Computed values

When trigonal NbTiP2 (space group #164) is calculated with MS2, the density of states within about 0.2 eV of the Fermi level is 0.737 states/eV per atom and the mean Fermi velocity is 3.095 10⁵ m/s.